First-principles data

[an optimally tuned hybrid (PBE-based)] barium zirconium selenide (space group Pnma, #62): tuned short-range Fock exchange fraction α = 33.4 %, Wannier spread Ω of the orbital used for tuning = 2.95 Å²
[r2SCAN+U] copper(II) ferrite (space group Imma, #74): average volume per atom = 10.7 Å^3/atom